Simulation summary

compound; space group; case; theory; remark; result; experiment
TaTiN₂; P6̄; -; DFT-PBEsol; -; average DOS within approximately ±0.4 eV of the Fermi level 0.351 states/eV per atom; -
W2MoSi6; C2/m; (100) surface, 7.8 Å film; DFT-PBEsol; -; E_vac − EF 4.51 eV; -
rocksalt InSe; Fm3̄m; -; DFT-PBE; -; bulk modulus 50 GPa; bulk modulus = 51.2 GPa (rock-salt, high-pressure phase, equation of state extrapolated to zero pressure, powder XRD)
SnSi₃; P2/m; -; DFT (r2SCAN); -; "theoretical largest energy gap near the Fermi level 0.354 eV; theoretical HOMO-LUMO gap 0.354 eV"; -
orthorhombic ZnSiN₂; Pna2₁; (1 0 0) slab, 13.1 Å thick; AM05; -; CBM depth below vacuum 3.26 eV; -
Ti₂NbAl₃; P3̄m1; (101̄0) slab, 3.9 Å thick; DFT-PBEsol; -; surface energy σ 2.06 J/m^2; -
GaAl₂PAs₂; Imm2; (1 0 0) slab, 8.0 Å thick; DFT-PBE; -; CBM depth below vacuum 4.14 eV; -
ZrSiS; P4/nmm; oxygen-for-sulfur substitution (OS), 1 in every 8 substituted; DFT (r2SCAN); -; substitution energy -0.98 eV; -
Pt2Mo-type VNi2; Immm; (001) surface, 3.8 Å film; DFT-PBE; -; average DOS within approximately ±0.2 eV of the Fermi level 1.970 states/eV per atom; -
RhSi; P2₁/c; (0 1 0) slab, 4.6 Å thick; DFT-PBEsol; -; E_vac − EF 4.77 eV; -
MgAl₂H₈; -; neutral aluminum vacancy (VAl) in a sheet, 44-atom host supercell; DFT (r2SCAN); doubtful; ionisation energy 6.58 eV; -
Y₄P₃N; Pm3̄m; -; PET-OMat-S (machine-learned potential); -; heat of formation -1.48 eV per atom; -
In₂AlGaP₂As₂; Pm; -; DFT-PBEsol; -; "crystallographic density Dx 4.673 g cm⁻³; average nearest-neighbour interatomic distance 2.450 Å; a-axis lattice constant 6.646 Å; lattice parameter b 4.055 Å; lattice parameter c 7.096 Å; conventional-cell β 90.13 degrees"; -
NiCoS₂; P3̄m1; (101̄0) slab, 8.7 Å thick; MACE-MPA-0 (machine-learned potential); -; surface energy σ 0.40 J/m^2; -
TaGa₂Ag; Fmmm; -; DFT-PBEsol; -; average DOS within approximately ±0.4 eV of the Fermi level 0.849 states/eV per atom; -
HfNbN2; P3m1; neutral N vacancy, 36-atom cell; DFT-PBE; -; "average outward displacement of the defect's nearest neighbors 0.002 Å; maximum displacement of a host atom from its unrelaxed position 0.073 Å"; -